Compound & System & Functional & Remark & Result \\
\hline
a shorted capacitor of polar (Pca21) HfO2 (001) between Ti-ended TiN(111) electrodes & 8 cation planes thick, rock-salt TiN strained to fit the film, abrupt single-domain model, polarization counted from cubic fluorite, with 1/2 O added and 1/2 H added for each outermost cation at its top interface, polarized away from the top interface, at the interface that the polarization points toward & r2SCAN+rVV10 & not checked against measurements & interfacial O–Ti contact density (O in the film, Ti in the electrode) 12.7 per nm²; closest O(film)···Ti(electrode) contact 1.97 Å; average length of interfacial contacts between O atoms of the film and Ti atoms of the electrode 2.12 Å; interfacial Hf–Ti contact density (Hf in the film, Ti in the electrode) 28.0 per nm²; closest Hf(film)···Ti(electrode) contact 2.84 Å; average length of interfacial contacts between Hf atoms of the film and Ti atoms of the electrode 3.30 Å \\
short-circuited TiN(111)/Hf0.5Zr0.5O2(001)/TiN(111) capacitor with a polar Pca2_1 film and Ti-terminated electrodes & 8 cation planes thick, ordered alloy, rock-salt TiN strained to fit the film, abrupt single-domain model, polarization counted from cubic fluorite, with La in place of all the outermost cations and 1/2 O removed for each outermost cation at its top interface, polarized away from the top interface, at the interface that the polarization points away from & r2SCAN+rVV10 & not checked against measurements; the film became distorted at an interface; the film reconstructed here & interfacial O–Ti contact density (O in the film, Ti in the electrode) 15.1 per nm²; closest O(film)···Ti(electrode) contact 2.07 Å; average length of interfacial contacts between O atoms of the film and Ti atoms of the electrode 2.12 Å; interfacial La–Ti contact density (La in the film, Ti in the electrode) 29.0 per nm²; closest La(film)···Ti(electrode) contact 3.12 Å; average length of interfacial contacts between La atoms of the film and Ti atoms of the electrode 3.81 Å \\
a shorted capacitor of polar (Pca21) ZrO2 (001) between Ti-ended TiN(111) electrodes & 10 cation planes thick, rock-salt TiN strained to fit the film, abrupt single-domain model, polarization counted from cubic fluorite, at the interface that the polarization points toward & r2SCAN+rVV10 & not checked against measurements; the film reconstructed here & interfacial O–Ti contact density (O in the film, Ti in the electrode) 22.5 per nm²; closest O(film)···Ti(electrode) contact 2.01 Å; average length of interfacial contacts between O atoms of the film and Ti atoms of the electrode 2.15 Å; interfacial Zr–Ti contact density (Zr in the film, Ti in the electrode) 22.5 per nm²; closest Zr(film)···Ti(electrode) contact 2.74 Å; average length of interfacial contacts between Zr atoms of the film and Ti atoms of the electrode 3.19 Å \\